Simulation summary

Formula & Symmetry & System & Method & QTAIM charge of the Mo atom with the defect in the +3 charge state [e] & QTAIM charge of the Mo atom with the defect in the +2 charge state [e] & QTAIM charge of the Mo atom with the defect in the +1 charge state [e] & QTAIM charge of the Mo atom with the defect in the 0 charge state [e] & QTAIM charge of the Mo atom with the defect in the -2 charge state [e] \\
\hline
stibnite Sb2S3 & Pnma & Mo on Sb's site, on the 4c site with 5 S neighbours at a mean 2.70 Å & r2SCAN+rVV10 & 1.69 & 1.63 & 1.55 & 1.42 & 1.40 \\